Calculated properties

At the PBEsol level, monoclinic CaMgScWO6 [Cm] shows a bulk modulus of 174 GPa.
At the SevenNet-0 (machine-learned potential) level, BaHfAs2O8 [C2/m] shows a bulk modulus of 49 GPa.
At the MACE-MPA-0 (machine-learned potential) level, TiCuB [P-3m1] shows a bulk modulus of 142 GPa.
At the PBEsol level, rhombohedral SrLa2HfO6 [R3] shows a bulk modulus of 111 GPa.
According to PET-MAD-S 1.6 (machine-learned potential), monoclinic Au2HgSiSSe3 [Cm] has a bulk modulus of 23 GPa.
According to PBEsol, In4SiGe3O14 [R-3m] has a bulk modulus of 220 GPa.
According to PBEsol, triclinic Zr8TaW [P-1] has a bulk modulus of 104 GPa.
According to EAM (force field), Ta2W2Co [I4/mmm] (remark: not the ground state) has a bulk modulus of 202 GPa.
At the PBEsol level, cubic Mn2FeZn [F-43m] (remark: doubtful) shows a bulk modulus of 163 GPa.
At the PBEsol level, tetragonal AgCu2Zn4 [I4/mmm] shows a bulk modulus of 116 GPa.
According to SevenNet-l3i5 (machine-learned potential), CaZrIr2 [P4/mmm] has a bulk modulus of 97 GPa.
At the PET-OMAD-S (machine-learned potential) level, orthorhombic Ca2Al3 [Fdd2] shows a bulk modulus of 42 GPa.
At the PET-OMAD-S (machine-learned potential) level, orthorhombic In4AlPAs4 [Imm2] shows a bulk modulus of 58 GPa.
At the PET-OMat-S (machine-learned potential) level, tetragonal W2Ir3Zn [P4/mmm] shows a bulk modulus of 263 GPa.
At the PET-OMAD-S (machine-learned potential) level, trigonal SrZn2As2 [P-3m1] shows a bulk modulus of 58 GPa.
According to HISS, cubic RuGaGe [F-43m] has a bulk modulus of 156 GPa.
At the rVV10 level, PbZnBr2I2 [C2/m] shows a bulk modulus of 21 GPa.
At the PET-MAD-S 1.6 (machine-learned potential) level, orthorhombic Hf2Nb2CN3 [Pmmm] shows a bulk modulus of 238 GPa.
According to PBEsol, monoclinic Hg2Ge2P3Sb [C2] has a bulk modulus of 66 GPa.
At the HSE06 level, tetragonal BaLa2Ag3 [P4/mmm] shows a bulk modulus of 38 GPa.
At the PBEsol level, monoclinic MgHg2TeSSe [P2_1] shows a bulk modulus of 48 GPa.
According to PET-MAD-S 1.6 (machine-learned potential), FrLuSe2 [R-3m] has a bulk modulus of 34 GPa.
According to PET-OMat-S (machine-learned potential), Ni2AuSn [I4/mmm] has a bulk modulus of 145 GPa.
At the r2SCAN level, AuCd-type MoPt shows a bulk modulus of 297 GPa.
At the MACE-MPA-0+D3(BJ) (machine-learned potential) level, La8Se11S [Pm] shows a bulk modulus of 66 GPa.
According to EAM (force field), Ta4FeCo [I422] has a bulk modulus of 156 GPa.
According to PET-OMAD-S (machine-learned potential), cubic K3TlBr4 [Pm-3m] has a bulk modulus of 17 GPa.
According to PET-MAD-S 1.6 (machine-learned potential), cubic Ti6SiAs [Pm-3] has a bulk modulus of 114 GPa.
At the SevenNet-0 (machine-learned potential) level, CaNiCu4 [P-6m2] shows a bulk modulus of 102 GPa.
According to PET-OMat-S (machine-learned potential), orthorhombic TaTiPd4Zn2 [Cmmm] has a bulk modulus of 181 GPa.
According to SevenNet-0 (machine-learned potential), SrMnRuAs2 [F222] (remark: not the ground state) has a bulk modulus of 59 GPa.
According to HSEsol+SOC, Cs2ZnF4 [I4/mmm] has a bulk modulus of 35 GPa.